Crystal	Case	Functional	Remark	Quadrupole coupling C_Q of ¹⁷O [MHz]
InGaZnO$_4$ (amorphous, low density, 4.75 g/cm³)	O atom (bonded to 1 In and 2 Zn at 1.88 to 1.99 Å), pristine structure from quench run 4	r2SCAN with semicore states	such values missed their lab check; a learned potential made the glass	5.53